At the HSE06-D3(BJ)//r2SCAN+rVV10 level, the etch step (*O)SiF3 + HF(g) + NH3(g) → *OH + NH3(g) + SiF4(g) (HF breaking the last Si-O back bond, with NH3 as the proton's relay) on (101)-oriented α-cristobalite SiO2 with 4.9 single surface silanol groups per square nanometer (lateral cell size: 1.63 nm²) (remark: r2SCAN+rVV10 missed its lab check on barriers; a barrierless path may exist; a higher saddle may lie on the way; a lower path may exist; a proton is already shared or passed in the adsorbed state; the saddle covers only a later part of the step) shows an E_act (adsorbed reactants → TS) of 0.75 eV and a largest forward energy span between any two states of the reaction profile, including desorption of 1.87 eV.